{"formula": "W24N47Br", "sg": "P1", "case": "(1 -1 0) facet", "xc": "r2SCAN", "remark": "perhaps lowered by a distortion", "E_surf [J m-2]": 1.47}
{"formula": "Zn2Sc3In5Sn2O18", "sg": "P3", "xc": "r2SCAN", "B0 [GPa]": 185}
{"formula": "LuRh2Pb", "sg": "Fm-3m", "xc": "PBEsol", "ρ_calc [g/cm^3]": 13.75, "energy above the convex hull of competing phases [meV atom⁻¹]": -4, "total DOS at the Fermi energy [per eV per atom]": 1.22}
{"formula": "Ge5Te2", "sg": "P-3m1", "xc": "r2SCAN+rVV10", "ρ_calc [g/cm^3]": 5.59, "energy above the convex hull of competing phases [meV atom⁻¹]": 98, "crystal binding energy relative to isolated atoms [eV atom⁻¹]": 3.56, "total DOS at the Fermi energy [per eV per atom]": 0.10}